Simulation summary

At the r2SCAN level, Sr6SnGeNF (F-43m) (remark: doubtful: the gap is so narrow that the bands may be inverted) shows a directionally averaged hole effective mass (harmonic mean) of 0.066 mₑ. At the SOGGA level, tetragonal Sc2O2ClBr (#99) (remark: doubtful) shows a directionally averaged hole effective mass (harmonic mean) of 0.921 mₑ. According to SG4, orthorhombic Ag2GaAlO4 (#51) (remark: doubtful) has a directionally averaged hole effective mass (harmonic mean) of 1.565 mₑ. At the r²SCAN+SOC level, SrCa2N2 (P-3m1) shows a directionally averaged hole effective mass (harmonic mean) of 1.475 mₑ.